DFT results

Task: estimate the HSE06 result for Te_{Se} (next to 3 Ba and 3 La) in BaLa₂Se₃ (P3̄m1) (1 in 12).
Answer: electronic DOS in a window of about ±0.4 eV centered on the Fermi energy 0.325 states/eV per atom

Q: What does r2SCAN give for Ag_{Ti} (site 5 of 5) in Zr₃Ti₅Si₈ (Pm) (20% Ag)?
A: The a-axis lattice constant is 6.794 Å, the cell parameter along the b axis is 3.699 Å, the unit-cell parameter c is 10.33 Å, the avg. dopant–NN distance (7 neighbors) is 2.752 Å and the ΔV/V (per-atom volumes) is 2.090 %.

In the lab, undoped Li2O (Fm-3m) shows a band gap of 8.0 eV (single crystal).
Task: estimate the WC result for H_{O} in dilithium oxide (Fm3̄m) (1 in 16).
Answer: calculated largest energy gap near the Fermi level 4.839 eV and calculated HOMO-LUMO gap 0.000 eV

Task: estimate the EAM (force field) result for Ta₄W₅ (I4/mmm).
Answer: cell volume per atom 16.7 Å³ per atom

Q: What does LDA give for Cr_{Mg} in spinel MgV₂O₄ (1 in 4) (remark: not the ground state; doubtful: it includes the strain energy of another functional's geometry)?
A: The substitution energy E_sub is 3.48 eV.

As measured, undoped ZnO (wurtzite, P63mc) has a band gap of 3.35 eV (300 K, direct).
Task: estimate the r2SCAN+D3(BJ) result for Au_{Zn} in zinc monoxide (1 in 18).
Answer: calculated largest energy gap near the Fermi level 0.686 eV and calculated HOMO-LUMO gap 0.267 eV

Task: estimate the HSE06 result for the (100) surface of CuTa2O6 (Imm2) (5.7 Å film).
Answer: electron affinity χ 4.84 eV

Q: What does PBEsol give for Al_{Ge} in SnGe₄SiN₈ (I4̄) (1 in 8)?
A: The substitution energy E_sub is -1.26 eV.

Task: estimate the SevenNet-0 (machine-learned potential) result for SrMgZnF₆ (P312).
Answer: isotropic aggregate V_S 2.697 km/s and Debye characteristic temperature from elastic data 369.3 K

Q: What does HSE06 give for the (100) surface of SrIn5 (Cmmm) (7.0 Å film) (remark: doubtful)?
A: The electronic DOS in a window of about ±0.2 eV centered on the Fermi energy is 0.400 states/eV per atom.

Task: estimate the r2SCAN+D3(BJ)-ATM result for N_{O} (3-fold site) in barium zinc oxide (Pnma) (1 in 16).
Answer: calculated largest energy gap near the Fermi level 1.693 eV and calculated HOMO-LUMO gap 0.896 eV

Task: estimate the PBEsol result for a neutral H interstitial in Ba4SbS2 (P21/m) (28-atom cell, from the pure elements).
Answer: energy of formation -1.05 eV

Task: estimate the PBEsol result for Er_{Al} (site 2 of 4) in Al₆N₅As (R3) (1 in 12).
Answer: a-axis lattice constant 5.653 Å, unit-cell parameter c 15.96 Å, avg. dopant–NN distance (3 neighbors) 2.196 Å and ΔV/V (per-atom volumes) 2.932 %

Q: What does PBEsol give for the (100) surface of HfAg3 (P4/nmm) (4.8 Å film)?
A: The surface energy σ is 1.53 J/m^2.

Q: What does r2SCAN give for a neutral Ir interstitial in Ba4Sr5Ir (I4/mmm) (30-atom cell, from the pure elements)?
A: The energy of formation is -0.39 eV.

Task: estimate the BEEF-vdW result for the (10-10) surface of Ti3Ni3Ge2Si (P-62m) (10.7 Å film).
Answer: calculated E_gap 0.00 eV